At the GGA-PBEsol level, SrLa2TiO6 (space group R-3) shows a bulk elastic modulus of 104 GPa.
At the MACE-MPA-0+D3(BJ) (machine-learned potential) level, NaAg3HfS4 (space group P-43m) shows an E_form of -0.76 eV/atom.